Formula	Symmetry	Functional	Spin wave stiffness D [meV Å²]	Exchange stiffness [pJ/m]
LiTl₃Mn₂Cl₉	No. 164	DFT (r2SCAN)	150	1.5
V2CrNi	P4/mmm	DFT (r2SCAN)	1430	19
VPd₁₄Al	No. 123	DFT (r2SCAN)	1290	2.4
V2Ir3Pt3	P-6m2	DFT (r2SCAN)	818	2.1
LiAg₂F₄	No. 70	DFT (r2SCAN)	120	0.52
MgAlF₆	No. 225	DFT (r2SCAN)	510	1.9
Sr2RuTaO6	Fm-3m	DFT (r2SCAN)	938	3.0
MoCrNi₂	No. 123	DFT (r2SCAN)	2330	31
Ac₃Ni₂AlO₉	No. 164	DFT (r2SCAN)	551	2.5
HfFeGe	No. 129	DFT (r2SCAN)	358	7.7
YScOsO₆	No. 163	DFT (r2SCAN)	243	1.7
LaMnNiGe₂	No. 119	DFT (r2SCAN)	425	7.6
V₂CrFe	No. 123	DFT (r2SCAN)	9120	42
BaRu2O8	C2/m	DFT (r2SCAN)	159	0.71
D019 TiCo3	P63/mmc	DFT (r2SCAN)	739	20
Ti2Co3Ni	R-3m	DFT (r2SCAN)	947	14